BEEF-vdW gives Ga2Mg5Bi in I4/mmm (remark: doubtful) a N(E) within ~0.4 eV of E_F of 0.355 states/eV per atom and an excess enthalpy over a mechanical mixture of Pm-3m GaBi₃ and Pm-3m GaMg₃ of -26.95 meV atom⁻¹.
r2SCAN predicts that Sr2Rh4CuSb3 in C222 has a N(E) within ~0.4 eV of E_F of 0.611 states/eV per atom.
r2SCAN predicts that VTi₃N₂ in Imma, No. 74 has a N(E) within ~0.4 eV of E_F of 0.565 states/eV per atom and an excess enthalpy over a mechanical mixture of P42/mnm Ti₂N and P42/mnm V₂N of 1.345 meV atom⁻¹.
r2SCAN predicts that a substitutional O impurity at the C site (O_C) (next to 6 W) in W₃Ti₂C₂N₃ in P3m1, No. 156 (1 out of 8) has a N(E) within ~0.4 eV of E_F of 0.401 states/eV per atom, a spin polarization ratio near the Fermi energy of -7.15 %, a net spin magnetization integrated over the cell of 4.641 μ_B and a highest spin magnetic moment among all atomic sites of 0.416 μ_B.
HSEsol gives a neutral In-site vacancy (V_In) (site 3 of 3) in In₅Sc₃ in Cmmm, No. 65 (simulation box of 32 atoms) a N(E) within ~0.4 eV of E_F of 0.497 states/eV per atom.
r²SCAN+SOC predicts that a substitutional Ge impurity at the Si site (Ge_Si) (site 1 of 3) in Ti₅NbSi₆ in Immm, No. 71 (1 out of 12) has a N(E) within ~0.4 eV of E_F of 0.549 states/eV per atom.
N12 gives Zn₃Pt₁₂V in P4/mmm, No. 123 a N(E) within ~0.4 eV of E_F of 0.796 states/eV per atom.
WC predicts that PtNiCuRu in Imm2 (remark: doubtful) has a N(E) within ~0.4 eV of E_F of 1.353 states/eV per atom.